## Rb4CdP2 (R-3m)
r²SCAN results
hole mass (harmonic mean over directions): 2.174 m_e
shear modulus (Hill average): 7.14 GPa
Young's modulus (Hill average): 18.61 GPa
elastic constant C11: 27.05 GPa
elastic constant C12: 10.39 GPa
elastic constant C13: 7.68 GPa

## Sn3SiO8 (P-4m2)
HSE06 results
remark: doubtful
hole mass (harmonic mean over directions): 3.182 m_e

## LiCd2GaSeS3 (Cm)
PBEsol results
hole mass (harmonic mean over directions): 0.446 m_e
shear modulus (Hill average): 18.12 GPa
Young's modulus (Hill average): 48.56 GPa
highest zone-centre vibration of the computed cell: 360.0 cm⁻¹
energy of mixing from LiCd2GaS4 and LiCd2GaSe4 in the I-42m structure: 2.653 meV/atom
Poisson's ratio (Hill average): 0.340

## H3CdSI3 (P1), 2D form, 4-layer
LDA results
hole mass (harmonic mean over directions): 1.511 m_e

## BeZn2CdSeTe3 (Cm)
PBEsol results
hole mass (harmonic mean over directions): 0.280 m_e
shear modulus (Hill average): 22.80 GPa
Young's modulus (Hill average): 59.56 GPa
highest zone-centre vibration of the computed cell: 436.6 cm⁻¹
energy of mixing from BeZn3SeTe3 and BeCd3SeTe3 in the Cm structure: 10.48 meV/atom
Poisson's ratio (Hill average): 0.306

## AgCrO3F (C2/m), 2D form, 2-layer
r2SCAN+rVV10 results
hole mass (harmonic mean over directions): 2.233 m_e

## InGaTeS (Pm)
rev-vdW-DF2 results
remark: doubtful: the gap is so narrow that the bands may be inverted
hole mass (harmonic mean over directions): 0.266 m_e

## Cs2Rb2OAt2 (I4/mmm)
optB86b-vdW results
remark: doubtful
hole mass (harmonic mean over directions): 1.572 m_e

## TiGeTe6 (C2/m), sheet, 1 layer
rev-vdW-DF2 results
hole mass (harmonic mean over directions): 0.142 m_e

## ScTl5S4 (C2/m), 2D form, 2-layer
r2SCAN+rVV10 results
remark: doubtful: the cells may differ in a second way, such as a distortion that only some of them made, so their differences needn't come from the stated change
hole mass (harmonic mean over directions): 0.360 m_e

## LaAuO (P4/nmm)
r2SCAN+D3(BJ)-ATM results
hole mass (harmonic mean over directions): 0.538 m_e

## CsInBr3 (P-1)
LDA results
remark: doubtful
hole mass (harmonic mean over directions): 2.209 m_e

## K2MgH3F (Immm)
PBEsol results
hole mass (harmonic mean over directions): 1.624 m_e
shear modulus (Hill average): 19.73 GPa
Young's modulus (Hill average): 48.02 GPa
Poisson's ratio (Hill average): 0.217
longitudinal speed of sound in a polycrystal: 5.326 km/s

## Pb3Zn2S5 (C2/m)
PBEsol results
hole mass (harmonic mean over directions): 0.256 m_e
shear modulus (Hill average): 17.76 GPa
Young's modulus (Hill average): 45.28 GPa
Poisson's ratio (Hill average): 0.275
longitudinal speed of sound in a polycrystal: 3.025 km/s

## PbMnBr4 (P2/m)
rVV10 results
remark: doubtful
hole mass (harmonic mean over directions): 1.504 m_e

## RbAlO2 (I-42d)
LDA results
hole mass (harmonic mean over directions): 1.791 m_e

## Ba3Ca3AsP5 (R3)
HSE12 results
hole mass (harmonic mean over directions): 0.705 m_e
energy of mixing from BaCaAs2 and BaCaP2 in the P-6m2 structure: 3.726 meV/atom

## SnHg3S4 (I-42m)
LDA results
hole mass (harmonic mean over directions): 0.891 m_e

## CuC4N3 (Ima2)
r2SCAN+D3(BJ) results
remark: doubtful: it relaxed to a cell whose proportions differ from the given one's by over 8%
hole mass (harmonic mean over directions): 1.441 m_e

## LaSnSbO6 (P-31m)
PBEsol results
hole mass (harmonic mean over directions): 2.356 m_e

## SrPb2Br6 (C2/m)
rVV10 results
hole mass (harmonic mean over directions): 1.967 m_e

## YBO2Se (Cmc21)
TASK results
remark: doubtful
hole mass (harmonic mean over directions): 0.845 m_e

## MgZn2S2Te (Imm2)
TASK results
hole mass (harmonic mean over directions): 0.621 m_e

## MgGaAlSe2Te2 (C2)
HLE17 results
remark: doubtful
hole mass (harmonic mean over directions): 0.550 m_e

## Cd2HgSeTe2 (Cmc21)
r²SCAN results
hole mass (harmonic mean over directions): 0.184 m_e

## Pb4SnSe5 (C2/m)
r²SCAN results
remark: doubtful
hole mass (harmonic mean over directions): 0.111 m_e

## Hf4S7Se (Cm), 2D form, 2-layer
r2SCAN+rVV10 results
hole mass (harmonic mean over directions): 0.257 m_e

## AsSe2 (C2/m), sheet, 3 layers
r2SCAN+D3(BJ) results
hole mass (harmonic mean over directions): 0.183 m_e

## K2MgSnTe4 (I-42m)
PBEsol results
hole mass (harmonic mean over directions): 0.580 m_e
shear modulus (Hill average): 11.52 GPa
Young's modulus (Hill average): 28.85 GPa
elastic constant C11: 32.60 GPa
elastic constant C12: 12.05 GPa
elastic constant C13: 9.07 GPa

## Cd4ZnS4Te (I-4m2)
r2SCAN+SOC results
hole mass (harmonic mean over directions): 0.335 m_e

## MgAg2SnSe4 (C2)
HSE06 results
hole mass (harmonic mean over directions): 0.368 m_e
median energy of the optical transitions: 5.450 eV

## Ba2BiSb3O8 (Cm)
r2SCAN+D3(BJ) results
remark: doubtful
hole mass (harmonic mean over directions): 1.701 m_e